Within r2SCAN, Hf0.5Zr0.5O2:Fe (12.5 cat%) in the monoclinic P21/c phase with compensating V_O on 3.12% of sites (cell and ions relaxed to zero stress, single Hf14Zr14Fe4O62 SQS cell) is found to have a direction-averaged clamped-strain static permittivity of 19.3, a minimum principal value of the static relative permittivity tensor at fixed strain of 16.6, an intermediate principal clamped static permittivity ε^S of 19.7 and a highest principal static relative permittivity at constant strain of 21.5.